At the optB88-vdW//rev-vdW-DF2 level, the reaction SiHF* → SiF* + H* on Rh(211) (remark: not checked against measurements) shows a reaction energy (each species adsorbed separately) of -1.21 eV.
According to rev-vdW-DF2//r²SCAN+rVV10, the reaction Si3H8 → Si2H5* + SiH3* on p(2×2) asymmetric-dimer structure of clean Si(100) (1.18 nm² supercell) (remark: not checked against measurements) has a reaction energy (from the separated reactants to the adsorbed products) of -2.36 eV.
According to optB88-vdW//rev-vdW-DF2, the conversion of adsorbed Ir(CH₂CHCH₂)₂ and adsorbed oxygen into adsorbed Ir(CH₂CHCH₂)(CH₂CHCH) and adsorbed OH on Ir(211) (remark: this method puts whole depositions too far uphill) has a reaction energy (each species adsorbed separately) of -0.03 eV.
At the optB88-vdW//r²SCAN+rVV10 level, the reaction O-H* + Hf(NMe2)4 → O-Hf(NMe2)3* + HNMe2 (Hf(NMe2)4 = tetrakis(dimethylamido)hafnium) at a full inhibitor layer of acetic acid (bound by AcOH + OH* → C2H3O2* + H2O; 5.4 per nm²) on non-crystalline Al₂O₃ with 7.2 surface OH groups per square nanometer (1.11 nm² supercell) (remark: not checked against measurements; a surface atom is drawn up, over an unknown barrier; one patch of a glass that a learned potential made; the reference layer relaxed to a lower form; the slab has a lower form) shows a reaction energy (from the separated reactants to the adsorbed products) of 0.30 eV and a reaction energy (from the separated reactants to the separated products) of 0.56 eV.
According to optB88-vdW//rev-vdW-DF2, the reaction MoO2(C2H5)Cl* + H* → MoO2Cl* + C2H6* on Mo(110) (remark: this method puts whole depositions too far uphill) has a reaction energy (each species adsorbed separately) of 0.28 eV.
At the rev-vdW-DF2//r²SCAN+rVV10 level, the reaction Hf(OiPr)4 → Hf(OiPr)3* + OiPr* (Hf(OiPr)4 = tetraisopropoxohafnium) at a full inhibitor layer of aniline (bound by aniline → C6H6N* + ½ H2; 2.0 per nm²), less one molecule per cell, on bare W(110) (1.48 nm² cell) (remark: not checked against measurements) shows a reaction energy (from the separated reactants to the adsorbed products) of -2.27 eV.
At the rev-vdW-DF2 level, the reaction Ti(CH3CH(CH3)O)2(NH)* → Ti(CH3CH(CH3)O)2* + NH* on N/Ti-terminated TiN(100) (remark: this method puts whole depositions too far uphill) shows a reaction energy (each species adsorbed separately) of 1.79 eV.
According to RPBE//rev-vdW-DF2, the loss of one ligand from Al(N(CH₃)₂)3* to form Al(N(CH₃)₂)2* and N(CH₃)₂* on aluminum/scandium-terminated Al₃Sc(111) (remark: this method puts whole depositions too far uphill) has a reaction energy (each species adsorbed separately) of -0.18 eV.
At the rev-vdW-DF2//r²SCAN+rVV10 level, the reaction S (adatom) + Si (top layer) → S (top layer) + Si (adatom) (an adatom's exchange into the top layer) on clean strained Si(001)-(2×1), ε∥ = −3.0% (2.22 nm² surface cell) (remark: not checked against measurements) shows a reaction energy of 0.52 eV and a reaction energy (to the product, at the best site found) of 0.25 eV.
At the optB88-vdW//rev-vdW-DF2 level, the H-loss step CHNH* → HCN* + H* on the ScSi(010) slab (Sc/Si-terminated, bulk cell edges c < a < b) (remark: not checked against measurements) shows a reaction energy (each species adsorbed separately) of -0.11 eV.
According to r²SCAN+rVV10, the reaction O-[C3H9Si]* + Ir(acac)3 → O-Ir(acac)2* + [C3H9Si]acac (Ir(acac)3 = tris(acetylacetonato)iridium) at a full inhibitor layer of (dimethylamino)trimethylsilane (bound by SiMe3(NMe2) + H* → SiC3H9* + C2H7N; 2.8 per nm²), less one molecule per cell, on amorphous SiO2 with 4.1 OH per nm² (1.45 nm² cell) (remark: not checked against measurements; one patch of a glass that a learned potential made; the slab has a lower form) has a reaction energy (from the separated reactants to the adsorbed products) of 1.64 eV and a reaction energy (from the separated reactants to the separated products) of 2.37 eV.
At the optB88-vdW//rev-vdW-DF2 level, dissociation of adsorbed cyclo[CH₂CH₂CH₂CH₂CH₂CH] into cyclo[CH₂CH₂CH₂CH₂CHCH]* and H* on Ru(101̄1) (remark: not checked against measurements) shows a reaction energy (each species adsorbed separately) of -0.48 eV.